Q: What does harmonic transition-state theory on optB88-vdW//rev-vdW-DF2 give for adsorbed CH3CH(CH3)NC(CH2)NCH(CH3)CH3 → adsorbed CH3CH(CH3)NC(CH2)NC(CH3)CH3 + adsorbed H on η2-CuAl(001) with Al/Cu termination, lattice axes labelled so that b < c < a (remark: the same calculation in rev-vdW-DF2 missed its lab check on barriers)?
A: The log10 of the forward rate constant in s⁻¹ (200 °C) is 2.3, the log10 of the forward rate constant in s⁻¹ (300 °C) is 4.3, the log10 of the forward rate constant in s⁻¹ (400 °C) is 5.7 and the log10 of the backward rate constant in s⁻¹ (300 °C, per site at unit coverages) is 7.2.

Task: estimate the harmonic transition-state theory on r2SCAN+rVV10//rev-vdW-DF2 result for HCO* → CH* + O* over the clean Al-terminated D023-ZrAl3(110) surface (remark: the same calculation in rev-vdW-DF2 missed its lab check on barriers).
Answer: log10 of the forward rate constant in s⁻¹ (200 °C) 11.5, log10 of the forward rate constant in s⁻¹ (300 °C) 11.9, log10 of the forward rate constant in s⁻¹ (400 °C) 12.1 and log10 of the backward rate constant in s⁻¹ (300 °C, per site at unit coverages) -8.5

Q: What does harmonic transition-state theory on RPBE//rev-vdW-DF2 give for the dissociation of adsorbed SiCl3N(CH3)2 into adsorbed N(CH3)2 and SiCl3 on Ni/Si-terminated NiSi(010) (lattice parameters b < a < c) (remark: a lower path, on which other bonds change too, may exist; only an estimate, as no saddle converged; the reactant is unbound in this method, so this means little)?
A: The log10 of the forward rate constant in s⁻¹ (200 °C) is 4.1, the log10 of the forward rate constant in s⁻¹ (300 °C) is 5.4 and the log10 of the forward rate constant in s⁻¹ (400 °C) is 6.2.

Q: What does harmonic transition-state theory on rev-vdW-DF2 give for the reaction Ru(CH2CHCH2)2(cod)* → Ru(cyclo[CCH2CH2CHCHCH2CH2CH])(CH2CHCH2)2* + H* on Ru(0001) precovered with 7.5 NH per nm² (1.59 nm² cell, cod: 1,5-cyclooctadiene) (remark: this method missed its lab check on clean surfaces' barriers; the layer has a lower arrangement that the search missed; may be too fast, as any rise to the separated fragments isn't counted)?
A: The log10 of the forward rate constant in s⁻¹ (200 °C) is 1.4, the log10 of the forward rate constant in s⁻¹ (300 °C) is 3.4, the log10 of the forward rate constant in s⁻¹ (400 °C) is 4.8 and the log10 of the reaction probability per collision from the gas (300 °C, if the layer doesn't block it) is -7.0.

Q: What does harmonic transition-state theory on RPBE//rev-vdW-DF2 give for the reaction CH2OH* → CH2* + OH* on Ir(100)?
A: The log10 of the forward rate constant in s⁻¹ (200 °C) is 5.4, the log10 of the forward rate constant in s⁻¹ (300 °C) is 6.7, the log10 of the forward rate constant in s⁻¹ (400 °C) is 7.7 and the log10 of the backward rate constant in s⁻¹ (300 °C, per site at unit coverages) is 1.7.

Task: estimate the harmonic transition-state theory on RPBE//rev-vdW-DF2 result for the reaction MoI2* + H* → MoI* + HI* on Mo/Si-terminated tetragonal MoSi2(110) (remark: a lower path, on which other bonds change too, may exist).
Answer: log10 of the forward rate constant in s⁻¹ (200 °C, per site at unit coverages) -7.6, log10 of the forward rate constant in s⁻¹ (300 °C, per site at unit coverages) -4.0, log10 of the forward rate constant in s⁻¹ (400 °C, per site at unit coverages) -1.5 and log10 of the backward rate constant in s⁻¹ (300 °C, per site at unit coverages) 11.1

Task: estimate the harmonic transition-state theory on r2SCAN+rVV10//rev-vdW-DF2 result for the reaction Mo(acac)3* + O* → Mo(CH3C(O)CC(CH3)O)(acac)2* + OH* on Mo(110) precovered with 6.8 O per nm² (1.75 nm² cell, acac: acetylacetonate) (remark: the same calculation in rev-vdW-DF2 missed its lab check on clean surfaces' barriers; close to its periodic image, so may depend on the cell's size; may be too fast, as any rise to the separated fragments isn't counted).
Answer: log10 of the forward rate constant in s⁻¹ (200 °C, per site at unit coverages) -8.7, log10 of the forward rate constant in s⁻¹ (300 °C, per site at unit coverages) -4.7 and log10 of the forward rate constant in s⁻¹ (400 °C, per site at unit coverages) -1.8

Task: estimate the harmonic transition-state theory on rev-vdW-DF2 result for the dissociation of adsorbed HCO into adsorbed CO and H on Rh(100) (remark: this method missed its lab check on barriers).
Answer: log10 of the forward rate constant in s⁻¹ (200 °C) 9.2, log10 of the forward rate constant in s⁻¹ (300 °C) 10.0, log10 of the forward rate constant in s⁻¹ (400 °C) 10.6 and log10 of the backward rate constant in s⁻¹ (300 °C, per site at unit coverages) 2.1

Task: estimate the harmonic transition-state theory on RPBE//rev-vdW-DF2 result for the reaction CpH* → cyclo[CCH2CHCHCH]* + H* on Hf/N-terminated HfN(100).
Answer: log10 of the forward rate constant in s⁻¹ (200 °C) -0.3, log10 of the forward rate constant in s⁻¹ (300 °C) 2.3, log10 of the forward rate constant in s⁻¹ (400 °C) 4.1, log10 of the backward rate constant in s⁻¹ (300 °C, per site at unit coverages) 6.6 and log10 of the reaction probability per collision from the gas (300 °C) -10.2

Q: What does harmonic transition-state theory on r2SCAN+rVV10//rev-vdW-DF2 give for the reaction NiCpN* → NiN* + (Cp)* on Al-terminated NiAl(100) (remark: the same calculation in rev-vdW-DF2 missed its lab check on barriers; no saddle, and the path may rise further)?
A: The log10 of the forward rate constant in s⁻¹ (200 °C) is 9.4, the log10 of the forward rate constant in s⁻¹ (300 °C) is 10.0, the log10 of the forward rate constant in s⁻¹ (400 °C) is 10.5 and the log10 of the backward rate constant in s⁻¹ (300 °C, per site at unit coverages) is 7.5.

Q: What does harmonic transition-state theory on RPBE//rev-vdW-DF2 give for the reaction SiOCH(CH3)2* → CH3CH(CH3)O* + Si* on Si/Ti-terminated C54-TiSi2(131) (axes a < b < c)?
A: The log10 of the forward rate constant in s⁻¹ (200 °C) is 12.2, the log10 of the forward rate constant in s⁻¹ (300 °C) is 12.4, the log10 of the forward rate constant in s⁻¹ (400 °C) is 12.5 and the log10 of the backward rate constant in s⁻¹ (300 °C, per site at unit coverages) is 6.6.

Q: What does harmonic transition-state theory on r2SCAN+rVV10//rev-vdW-DF2 give for the SiHCl3* → SiCl3* + H* elementary reaction on Si-terminated PtSi ((011) facet, axes b < a < c) with an Cl precoverage of 6.3 per nm² (1.58 nm² of surface per periodic cell) (remark: the same calculation in rev-vdW-DF2 missed its lab check on clean surfaces' barriers; the surface itself rearranges; may be too fast, as any rise to the separated fragments isn't counted)?
A: The log10 of the forward rate constant in s⁻¹ (200 °C) is -3.9, the log10 of the forward rate constant in s⁻¹ (300 °C) is -1.2, the log10 of the forward rate constant in s⁻¹ (400 °C) is 0.6 and the log10 of the reaction probability per collision from the gas (300 °C, if the layer doesn't block it) is -14.6.

Q: What does harmonic transition-state theory on r2SCAN+rVV10//rev-vdW-DF2 give for the reaction SiH2Cl2* → SiHCl2* + H* on Si-terminated tetragonal WSi2(112) precovered with 18.5 W per nm² (1.24 nm² cell) (remark: the same calculation in rev-vdW-DF2 missed its lab check on clean surfaces' barriers; the surface itself rearranges; an adsorbed state may be short-lived; it may split as it lands; the layer is metastable; only an estimate, as no saddle converged; may be too fast, as any rise to the separated fragments isn't counted; a reactant or product has no intact minimum; further bonds break past the saddle)?
A: The log10 of the forward rate constant in s⁻¹ (200 °C) is 13.0, the log10 of the forward rate constant in s⁻¹ (300 °C) is 13.1 and the log10 of the forward rate constant in s⁻¹ (400 °C) is 13.1.

Task: estimate the harmonic transition-state theory on optB88-vdW//rev-vdW-DF2 result for the cleavage of one I atom from adsorbed CH3I to form CH3* and I* on the Sc/Si termination of ScSi(010) (axes chosen so that c < a < b) (remark: the same calculation in rev-vdW-DF2 missed its lab check on barriers).
Answer: log10 of the forward rate constant in s⁻¹ (200 °C) 12.8, log10 of the forward rate constant in s⁻¹ (300 °C) 12.9, log10 of the forward rate constant in s⁻¹ (400 °C) 13.0, log10 of the backward rate constant in s⁻¹ (300 °C, per site at unit coverages) -8.4 and log10 of the reaction probability per collision from the gas (300 °C) 0.0

Q: What does harmonic transition-state theory on RPBE//rev-vdW-DF2 give for the reaction TiCpCl3* → Ti(cyclo[CCHCHCHCH])Cl3* + H* on Al-terminated Al3Ti(110) precovered with 5.0 C2H5 per nm² (1.4 nm² of surface per periodic cell) (remark: the layer rearranges into a higher form than its reference, and a lower one may exist; may be too fast, as any rise to the separated fragments isn't counted; the reactant is unbound in this method, so this means little)?
A: The log10 of the forward rate constant in s⁻¹ (200 °C) is -28.8, the log10 of the forward rate constant in s⁻¹ (300 °C) is -21.7 and the log10 of the forward rate constant in s⁻¹ (400 °C) is -16.6.

Task: estimate the harmonic transition-state theory on optB88-vdW//rev-vdW-DF2 result for dissociation of adsorbed SiH2Cl2 into SiHCl2* and H* on Si-terminated CoSi2(111) bearing 0.7 ⁱPr-DAD per nm² (1.49 nm² cell, iPr-dad: 1,4-diisopropyl-1,4-diazabutadiene) (remark: the same calculation in rev-vdW-DF2 missed its lab check on clean surfaces' barriers; the saddle is mainly another motion than the bond's breaking).
Answer: log10 of the forward rate constant in s⁻¹ (200 °C) 7.6, log10 of the forward rate constant in s⁻¹ (300 °C) 8.3, log10 of the forward rate constant in s⁻¹ (400 °C) 8.9, log10 of the backward rate constant in s⁻¹ (300 °C, per site at unit coverages) 0.4 and log10 of the reaction probability per collision from the gas (300 °C, if the layer doesn't block it) -2.7